| Compound | System | Method | Remark | Result |
|---|---|---|---|---|
| RuF(ads) on B-precovered Ru(0001) with an B areal density of 23.6 × 10^14 cm⁻² | periodic surface cell of 1.02 square nanometres | rev-vdW-DF2 | this method missed its lab check on clean surfaces; the layer has a lower arrangement that the search missed; the search may have missed a lower arrangement of the layer | formation energy E_f with respect to solid ruthenium and gaseous HF and H2 -0.92 eV; shift in adsorption energy vs. the clean surface (positive if weaker) -1.17 eV |
| CHCCC(ads) on Mo(321) | - | RPBE//rev-vdW-DF2 | the same calculation in rev-vdW-DF2 missed its lab check | formation energy relative to CH4(g) and H2(g) 5.04 eV |
| F_i in a-InGaZnO4 (quench rate 3 K/ps) | site where it relaxes to a fluoride ion in charge state -1, F coordinated to two Zn atoms at 1.97 and 2.06 Å, EF at the CBM, relative to ½F2 | HSE06 (relaxed in HSE06) | a learned potential made the glass; not checked against measurements; one site in one model | defect formation energy E^f[X^q] for q = -1 -3.14 eV |